When Ni₂MnGeO₆ (C2/m, No. 12) is calculated with r2SCAN+rVV10, the maximum on-site magnetic moment is 2.84 Bohr magnetons, the magnetization is 0.00 T and the lowest energy among non-FM spin configurations, referenced to FM is -10 meV per magnetic atom.